Compound  System  Functional  Remark  Result
ZrGa2-type TiAl2  with the a axis shorter than b  LAK  not checked against measurements  product ρλ of resistivity and mean free path (constant mean free path, along a) 14.7 ×10⁻¹⁶ Ω m²; product ρλ of resistivity and mean free path (constant mean free path, along b) 19.8 ×10⁻¹⁶ Ω m²; product ρλ of resistivity and mean free path (constant mean free path, along c) 24.3 ×10⁻¹⁶ Ω m²; product ρλ of resistivity and mean free path (constant mean free path, averaged over directions) 18.8 ×10⁻¹⁶ Ω m²
bcc Mo  substitutional Ge atom  r²SCAN  the same calculation in PBEsol missed its lab check  isotropic principal value of the elastic dipole (positive if it expands the crystal) -2.8 eV
amorphous Si-O-C network in which 9% of the atoms are C and none are H (model stoichiometry Si42C10O64)  reaction Si-C + H2 → Si-H + H-C of one molecule with one Si-C bond, at one 1.89 Å bond picked as typical, with the attacked Si bonded to 3 O and 1 C, and the leaving C to 4 Si at angles of 107°, 114° and 117° to the bond  rev-vdW-DF2 on r2SCAN+rVV10 geometries  the same calculation in r2SCAN+rVV10 missed its lab check on reaction energies; the glass is a bond-switching model  reaction energy (from the free gas and the empty glass, negative if favourable) 1.66 eV
the gas-phase dissociative ionization e⁻ + Hacnac → acnac + H⁺ + 2 e⁻  parent molecule: 4-methylamino-3-penten-2-one, acnac: the neutral radical of the 4-methylamino-3-penten-2-onato ligand  PBE0-D3(BJ)//ωB97X-D3(BJ)  -  thermochemical threshold energy at 0 K 17.64 eV